Within DFT (PBEsol), NbVSe5 [Pmn21] (remark: doubtful: it includes the strain energy of another functional's geometry) is found to have a ΔHf of -0.42 eV per atom.
Within DFT (PBE), Ru3Ir2Co [P-3m1] (remark: doubtful: it includes the strain energy of another functional's geometry) is found to have a ΔHf of 0.09 eV per atom.
Within DFT (PBE), O4 Si1 Ti1 [Cmmm] is found to have a ΔHf of -2.78 eV per atom.
Within DFT-LDA, Pt7 Rh1 [P4/mmm] (remark: doubtful: it includes the strain energy of another functional's geometry) is found to have a ΔHf of 0.04 eV per atom.
B2 Co5 Sc3 [P4/mbm] was studied in DFT (PBE), where its ΔHf equals -0.51 eV per atom.
Within revTPSS, Cd1 S2 Sn1 [P4mm] (remark: doubtful: it includes the strain energy of another functional's geometry) is found to have a ΔHf of -0.29 eV per atom.
Ga2 In1 Sb3 [P6₃mc] was studied in DFT (PBE), where its ΔHf equals -0.12 eV per atom.
Within DFT-LDA, Ge2SbGaSe5 [P3m1] (remark: doubtful: it includes the strain energy of another functional's geometry) is found to have a ΔHf of -0.28 eV per atom.
NbW3Se8 [P-6m2] was studied in DFT-LDA (remark: doubtful: it includes the strain energy of another functional's geometry), where its ΔHf equals -0.65 eV per atom.
Within DFT-LDA, La2 Nb1 O7 Y1 [Ama2] is found to have a ΔHf of -3.74 eV per atom.
Bi1 K1 Na1 Nb1 O6 [Pmmm] was studied in rSCAN (remark: doubtful: it includes the strain energy of another functional's geometry), where its ΔHf equals -1.92 eV per atom.
Within PET-OMat-S (machine-learned potential), MgCd2STe2 [Imm2] is found to have a ΔHf of -0.69 eV per atom.
Within DFT (PBE), O6 Pb2 Sn1 Ti1 [P4/mmm] is found to have a ΔHf of -1.82 eV per atom.
Pt2 S1 Se3 [P2/m] was studied in DFT (PBE) (remark: doubtful: it includes the strain energy of another functional's geometry), where its ΔHf equals -0.34 eV per atom.
Within DFT (PBEsol), SrCaHf2O6 [Fm-3m] is found to have a ΔHf of -3.36 eV per atom.
Within PET-OMat-S (machine-learned potential), a 2D sheet of Cl4 In2 Nb1 P4 Ta1 is found to have a ΔHf of -0.54 eV per atom.